single gas-phase pair of neutral Pd and In atoms, pair energy minus the sum of the isolated-atom energies, lowest state found by scalar-relativistic CCSD(T) (remark: not checked against measurements) => two-body interaction energy at 0.9 Å separation 390.6 eV, two-body interaction energy at 1 Å separation 252.0 eV, two-body interaction energy at 1.1 Å separation 164.1 eV, two-body interaction energy at 1.2 Å separation 107.8 eV, two-body interaction energy at 1.3 Å separation 70.01 eV, two-body interaction energy at 1.4 Å separation 44.46 eV
Si, gold at a substitutional site (Au_Si), charge +1, spin 1, about Cs symmetry, nucleus: Si with 4 Si at 2.35 to 2.36 Å, 5.95 Å from the atom with the most spin, mean of 2 alike by r2SCAN on HSE06 geometries (remark: the ground state is unsure) => integrated spin magnetization in the atom's Voronoi volume 0.030 electrons
MoF2* → MoF* + F* on Mo(111) by optB88-vdW//rev-vdW-DF2 (remark: this method puts whole depositions too far uphill) => reaction energy E_rxn, non-interacting separate adsorbates 0.10 eV
single gas-phase pair of neutral Ne and Mn atoms, pair energy minus the sum of the isolated-atom energies, lowest state found by scalar-relativistic LDA (remark: not checked against measurements) => two-body interaction energy at 0.4 Å separation 1015.6 eV, two-body interaction energy at 0.45 Å separation 710.6 eV, two-body interaction energy at 0.5 Å separation 507.0 eV, two-body interaction energy at 0.6 Å separation 275.7 eV, two-body interaction energy at 0.7 Å separation 164.0 eV, two-body interaction energy at 0.8 Å separation 104.7 eV
the gas-phase silylation AlF3 + SiH4 → Al(SiH3)F2 + HF by transition-state theory with Eckart tunneling on PBE0-D3(BJ)//ωB97X-D3(BJ) (remark: not checked against measurements) => log10(k∞/cm³ molecule⁻¹ s⁻¹) at 100 °C -31.5, log10(k∞/cm³ molecule⁻¹ s⁻¹) at 200 °C -27.3, log10(k∞/cm³ molecule⁻¹ s⁻¹) at 300 °C -24.6, log10(k∞/cm³ molecule⁻¹ s⁻¹) at 400 °C -22.6
a-InGaZnO4 obtained at a quenching rate of 270 K ps⁻¹, O atom (neighbours Ga at 1.93 Å (which has 6 O), Ga at 1.95 Å (5 O), In at 2.18 Å (5 O)), pristine structure from quench run 1, 1 eV line broadening, absolute energy scale set by the measured peak of ZnO by r2SCAN with a full core hole (remark: such values missed their lab check; a learned potential made the glass) => O K-edge XANES onset energy at σ = 0.25 Mb 531.70 eV, intensity-weighted mean energy of the O K-edge absorption (528–548 eV) 538.94 eV, E_peak (O K-edge XAS, peak 1 of 3) 533.6 eV, E_peak (O K-edge XAS, 2nd of 3 peaks) 536.7 eV, energy position of peak 3 of 3 in the O K-edge absorption spectrum 539.8 eV
Pd in place of one Si atom 0.5 Å below the Si-terminated tetragonal MoSi2(112) surface by r2SCAN+rVV10 on rescaled rev-vdW-DF2 geometries (remark: the same calculation in rev-vdW-DF2 missed its lab check on pure metals) => E_sub (Pd replacing Si, solid Pd and Si as references) -0.01 eV, segregation energy relative to the equivalent site 4.4 Å below the surface (negative if this site is favored) -2.45 eV
SiHI3* → SiHI2* + I* step on the Si-terminated RhSi(011) slab (MnP prototype, axes b < a < c) by harmonic transition-state theory on RPBE//rev-vdW-DF2 (remark: no saddle was found on the path) => common logarithm of the rate constant of the back reaction in s⁻¹ per site, at 300 °C and unit coverages -0.4, log10 of the fraction of gas-phase collisions with the surface that lead to reaction at 300 °C -8.5
Pca2₁ HfO2 with 6.25% Te on the cation sites, fully relaxed, single Hf30Te2O64 SQS by r2SCAN (remark: not checked against measurements) => mean optical dielectric constant 4.84
single W atom on suspended single-layer 1H-MoTe2 with one V_Te in the top face by rev-vdW-DF2 on r2SCAN+rVV10 geometries (remark: not checked against measurements; from below, a trap on the path costs more to leave; assumes that the spin changes freely) => through-sheet diffusion barrier from above, starting at the landing site 4.98 eV, through-sheet diffusion barrier from below, starting at the landing site 0.19 eV
gas-phase reaction [B(OMe)3]2 → 2 B(OMe)3 by PBE0-D3(BJ) (remark: not checked against measurements; the dimer is a loose pair) => enthalpy of dissociation at 298 K 21.8 kJ mol⁻¹, reaction entropy at 298 K and 1 bar 169 J/(mol K)
AlH2Cl* → AlHCl* + H* on Ru(0001) by r2SCAN+rVV10//rev-vdW-DF2 (remark: this method puts whole depositions too far uphill) => reaction energy E_rxn, non-interacting separate adsorbates -0.02 eV
single Rh atom on S-deficient freestanding monolayer 1H-WS2, two neighbouring S atoms removed from the top surface, adsorption minimum, atom coming from beneath the sheet by r2SCAN+rVV10 => Bader charge of Rh 0.27 e, local magnetic moment on the Rh atom from Hirshfeld partitioning 0.72 μ_B, total magnetic moment 1 μ_B, d_min(Rh–S) 2.25 Å, d_min(Rh–W) 2.72 Å
gas-phase dissociation Mo(tBu)Cl5⁺ (rearranged) → MoCl5⁺ + tBu by ωB97M-V//ωB97X-D3(BJ) (remark: not checked against measurements) => energy change on dissociation at 0 K 3.42 eV
gaseous SbH2(OMe), name: dihydrido(methoxo)antimony by ωB97X-D3(BJ) => distance from the antimony centre to a ligand hydrogen atom 1.714 Å, r(Sb-O) 1.954 Å, H–Sb–H interatomic angle 90 deg, H-Sb-O bond angle 96 deg
dissociative electron capture by gaseous HfOF2 to give HfF2 + O⁻ by r2SCAN-D4//ωB97X-D3(BJ) (remark: not checked against measurements; the spin-orbit correction may lower a closed shell slightly too much) => thermochemical onset at 0 K 5.61 eV
LiTaO3 (space group R3c), LiNbO3-type structure, in compression along [0001], other stresses relaxed by r2SCAN => bond distance r_Ta–O (bond stretched most by the load, compressive strain 0%) 2.068 Å, bond distance r_Ta–O (bond stretched most by the load, compressive strain 0.8%) 2.062 Å, bond distance r_Ta–O (bond stretched most by the load, compressive strain 2%) 2.055 Å, bond distance r_Ta–O (bond stretched most by the load, compressive strain 4%) 2.043 Å, bond distance r_Ta–O (bond stretched most by the load, compressive strain 6%) 2.033 Å, bond distance r_Ta–O (bond stretched most by the load, compressive strain 8%) 2.026 Å
Pca2₁ ZrO2 with 6.25% Ce on the cation sites, biaxially strained (-3%) (111) film, single Zr30Ce2O64 SQS, coherent polarization reversal, O-crossing path through Pbcm (cation planes traversed) by r2SCAN (remark: the same calculation in r2SCAN+rVV10 missed its lab check; real films switch at far lower fields) => forward intrinsic coercive field (maximum-slope estimate from the switching path) 13.3 MV/cm, homogeneous-switching coercive field from the path's steepest slope, backward 12.3 MV/cm
a-InGaO (In:Ga = 3:1), O atom (bonded to 3 In and 1 Ga; 2.60 Å from the defect) at an O vacancy holding two H (charge +2; as one H on metal and a hydroxyl; the missing O was bonded to 3 In; nearest metals In at 1.8 Å, In at 2.2 Å, In at 2.3 Å, In at 3.7 Å and In at 3.7 Å) by r2SCAN (remark: such values missed their lab check; a learned potential made the glass) => ¹⁷O quadrupole coupling constant (C_Q) -1.52 MHz, quadrupolar asymmetry 0.41
an interstitial N2 molecule in amorphous Ga-Zn oxide (Ga:Zn = 1:1), at a site beside a void where it rests at charge 0 as an N2 molecule, with N bonded to no metal, and N bonded to Zn at 2.29 Å, Fermi level at the conduction band minimum, against N2 gas by HISS (remark: a learned potential made the glass; not checked against measurements; without dispersion; one site in one model) => E^f (q = 0) 1.64 eV
gaseous RhBr(CO), name: bromo(carbonyl)rhodium by binary-encounter-Bethe (BEB) theory on Hartree-Fock orbitals with an ωB97M-V threshold (remark: not checked against measurements; Hartree-Fock's electronic state may differ from DFT's) => peak value of the total electron ionisation cross-section Q_ion 11.9 Å², electron energy at which the ionization cross section peaks 72 eV
substrate-free HfO2 film 6 cation layers thick, cut parallel to the (110) plane of the tetragonal P42/nmc crystal, hkl in the 3.6 × 3.6 × 5.2 Å cell setting, 3 H2O/26 Å² adsorbed on each face by LDA on r2SCAN+rVV10 geometries (remark: not checked against measurements) => energy with respect to the bulk monoclinic (P21/c) phase and isolated H2O at 0 K -204.9 meV per cation, ΔE_bulk of the parent phase relative to the m-phase (P21/c) 114.6 meV per cation
bare NiSi(010), in the setting Pnma, whose b is the shortest axis, C atom (bonded to 2 H, C and Al; one of 2 alike) of intact adsorbed AlEt3, coverage 0.89 per nm² by r2SCAN ΔSCF on r2SCAN+rVV10 geometries (remark: not checked against measurements; the thin slab distorts; the surface is metastable, as it has a lower form; at best metastable, as a reacted form is lower) => core-level C 1s binding-energy shift (relative to C bonded to 2 H, C and Al in gaseous AlEt3, after adding the adsorbate-free surface's work function) -1.61 eV, initial-state part of the C 1s shift (relative to C bonded to 2 H, C and Al in gaseous AlEt3, after adding the adsorbate-free surface's work function) 0.23 eV, final-state (screening) part of the C 1s shift (relative to C bonded to 2 H, C and Al in gaseous AlEt3, after adding the adsorbate-free surface's work function) -1.84 eV
SiO2 on strained Si0.75Ge0.25(001), lattice-matched in-plane to Si, Si dangling bond (backed by two Si and one Ge, a model of the Pb1 centre) near the interface, d_int = 1.0 Å (in Si0.75Ge0.25, from interface #1) by TASK (remark: one site in one model; shallow levels aren't counted) => equilibrium charge state with EF = E_VBM of Si0.75Ge0.25 0.00 e, thermodynamically stable charge state at EF = E_CBM in Si0.75Ge0.25 -1 e